First-principles data

(103) Ba$_2$Ag$_2$NiO$_2$Se$_2$ surface (I4/mmm), outermost layer NiO, subsurface BaAg, from the bulk band edges
functional: r²SCAN
EA: 3.9 eV

Al$_2$Ge$_2$O$_7$ (C2/c), interstitial aluminum (Al$_\text{i}$) diffusion, ion charge: 3, path: the easiest
functional: r²SCAN on a learned potential's paths
migration barrier: 0.91 eV

In$_2$Te (Cmcm), neutral indium vacancy defect (VIn), site 4c at 0 0.34 0.25, In-rich
functional: r²SCAN+rVV10
E$_f$: 0.5 eV

Cu2FeGeS4 (I-42m), (001) surface, ending in half a plane of Cu over 2 S, from the bulk band edges
functional: HSE
EA: 3.6 eV

(100) WSi$_2$O$_6$ surface (C2/c), outermost layer 2 O, subsurface Si, from the bulk band edges
functional: HSE
valence band maximum below the vacuum level: 5.3 eV

zinc blende AlN, beryllium on the aluminum site (BeAl)
functional: r²SCAN with HSE06 band edges
remark: further charges may be stable
E(0/-) - E$_{VBM}$: 1.57 eV
E$_{CBM}$ - E(0/-): 2.99 eV

K$_2$AgSb$_3$O$_9$ (Pn$\bar{3}$), oxygen vacancy defect (VO), site 12f at 0.61 0.25 0.25
functional: r²SCAN with HSE06 band edges
remark: further charges may be stable
E(2+/+) - E$_{VBM}$: 1.49 eV
E$_{CBM}$ - E(2+/+): 1.43 eV
E(+/0) - E$_{VBM}$: 1.72 eV
E$_{CBM}$ - E(+/0): 1.20 eV

Zn$_3$O(SO$_4$)$_2$ (P2$_1$/m), fluorine on the oxygen site (FO), site 2e at 0.13 0.25 0.01
functional: r²SCAN with HSE06 band edges
E(+/-) - E$_{VBM}$: 4.23 eV
E$_{CBM}$ - E(+/-): 1.39 eV

Te (P6$_3$mc)
functional: r²SCAN+rVV10
E_above_hull: 82 meV per atom
cohesion energy: 2.42 eV per atom
density ρ: 6.31 g/cm3
ΔE$_f$ with SOC: 0.085 eV per atom
expt.: Te (P3121): cohesive energy 2 eV per atom (0 K); Te (amorphous): formation enthalpy 2.7 kcal/mol (298 K, amorphous precipitate); Te (trigonal, P3121): density 6.2316 g/cm³ (300 K, X-ray density)

Ca$_3$BN$_3$ (P4/mmm), nitrogen vacancy defect (VN), site 1c at 0.5 0.5 0
functional: DD-RSH-CAM
remark: further charges may be stable
E(2+/+) - E$_{VBM}$: 1.15 eV
E$_{CBM}$ - E(2+/+): 0.61 eV
E$_{CBM}$ - E(+/0): 0.02 eV

LiSr2Al(CN2)4 (C2/c), (11-1) surface, ending in 2 Sr over N
functional: r²SCAN
outward relaxation of surface Sr atoms relative to the slab center: -0.42 angstrom

CaLu$_2$O$_4$ (Pnma), lutetium interstitial (Lu$_\text{i}$)
functional: DD-RSH-CAM
E(3+/+) - E$_{VBM}$: 5.45 eV
E$_{CBM}$ - E(3+/+): 1.40 eV
E(+/0) - E$_{VBM}$: 5.57 eV
E$_{CBM}$ - E(+/0): 1.28 eV

(100) CaYAu$_2$Ga$_4$ surface (Amm2), outermost layer CaAu, subsurface Ga
functional: r²SCAN
E$_{vac}$ − E$_F$: 2.8 eV

ZnGe$_{0.375}$Ti$_{0.625}$O$_3$ (R$\bar{3}$), configurationally random alloy
functional: HSE
bandgap calculated with spin–orbit coupling (SOC): 4.74 eV

(100) Ba$_2$NiOsO$_6$ surface (Fm$\bar{3}$m), outermost layer a half layer of Ba$_2$O$_2$, subsurface NiOsO$_4$
functional: r²SCAN
mean of the two principal surface stresses (tension positive): 2.2 N/m

β-ZnP2 (P21/c), As on P's site, site 4e at 0.38 0.57 0.72, in the growth that favours it most
functional: r²SCAN with HSE06 band edges
E$_f$(q = 0, E$_F$ = E$_{VBM}$): 0.07 eV
E$_f$(q = -2, E$_F$ = E$_{VBM}$): 3.68 eV

CuMg2AlSe4 (I-42m), Si on Al's site, in the growth that favours it most
functional: r²SCAN with HSE06 band edges
remark: further charges may be stable
E$_{form}$ (E$_F$ at midgap): 0.86 eV

(131) Ti$_6$N$_5$ surface (C2/m), outermost layer Ti$_6$N$_5$, subsurface Ti$_6$N$_5$
functional: r²SCAN
mean of the two principal surface stresses (tension positive): 4.2 N/m

MgZnSe2 (P3m1), Mg vacancy
functional: r²SCAN+rVV10 with HSE06 band edges
emission linewidth at room temperature for electron capture by the -1 charge state: 0.34 eV

Li$_4$P$_2$S$_6$ (P$\bar{3}$m1), bromine on the sulfur site (BrS), site 6i at 0.23 0.77 0.24
functional: HSE
E(+/0) - E$_{VBM}$: 1.98 eV
E$_{CBM}$ - E(+/0): 1.75 eV
E(0/-) - E$_{VBM}$: 2.19 eV
E$_{CBM}$ - E(0/-): 1.53 eV

Sc6Te2Se (C2/m), (010) surface, ending in Sc6Te2Se over Sc6Te2Se
functional: r²SCAN
mean of the two principal surface stresses (tension positive): 1.0 N/m

VP$_2$O$_7$ (P2$_1$), neutral vanadium vacancy defect (Va$_\text{V}$), V-rich
functional: r²SCAN+U
change in total magnetization: -5 μ_B

(001) Y$_6$MgIn$_5$ surface (Cmmm), outermost layer 3 Y, subsurface 3 In
functional: r²SCAN
E$_{vac}$ − E$_F$: 3.3 eV

Heusler Ru2TiSn (Fm-3m), Sn and Ti on each other's sites, charge: 0
functional: r²SCAN
energy cost of swapping two nearby atoms: 1.32 eV

(131) Sc$_6$SiS$_5$ surface (C2/m), outermost layer Sc$_6$SiS$_5$, subsurface Sc$_6$SiS$_5$
functional: r²SCAN
outward relaxation of surface S atoms relative to the slab center: 0.08 angstrom
outward relaxation of surface Si atoms relative to the slab center: 0.25 angstrom

SrCa(CO$_3$)$_2$ (Pmc2$_1$), strontium interstitial (Sr$_\text{i}$)
functional: r²SCAN with HSE06 band edges
remark: further charges may be stable
number of unpaired electrons in the +2 charge state: 0.00
number of unpaired electrons in the +1 charge state: 1
number of unpaired electrons in the 0 charge state: 0.00

Ba2LaNbO6 (C2/m), Nb vacancy
functional: r²SCAN with HSE06 band edges
number of unpaired electrons in the -5 charge state: 0.00

Cu$_2$HgSiTeS$_3$ (Cm), lanthanum on the mercury site (LaHg)
functional: DD-RSH-CAM
E(+/0) - E$_{VBM}$: 1.44 eV
E$_{CBM}$ - E(+/0): 0.01 eV

Ba2TmNbO6 (Fm-3m), Nb on Tm's site
functional: r²SCAN with HSE06 band edges
remark: further charges may be stable
number of unpaired non-4f electrons (q = +2): 0.00
number of unpaired non-4f electrons (q = -1): 3

stannite-type Cu$_2$ZnGeSe$_4$, fluorine on the selenium site (FSe), in the growth that favours it most
functional: r²SCAN with HSE06 band edges
E$_f$(q = +1, E$_F$ = E$_{VBM}$): 1.15 eV
E$_f$(q = 0, E$_F$ = E$_{VBM}$): 1.84 eV
E$_f$(q = -1, E$_F$ = E$_{VBM}$): 2.10 eV

Bi$_2$OS$_2$ (P4/nmm), small electron polaron
functional: r²SCAN+rVV10
remark: no self-trapped carrier was found
self-trapping energy: 0.00 eV

ZnInGaO$_4$ (R3m), gold on the indium site (AuIn), in the growth that favours it most
functional: r²SCAN with HSE06 band edges
E$_f$(q = +2, E$_F$ = E$_{VBM}$): -0.59 eV
E$_f$(q = +1, E$_F$ = E$_{VBM}$): 0.70 eV
E$_f$(q = 0, E$_F$ = E$_{VBM}$): 2.43 eV
E$_f$(q = -1, E$_F$ = E$_{VBM}$): 5.25 eV
E$_f$(q = -2, E$_F$ = E$_{VBM}$): 8.77 eV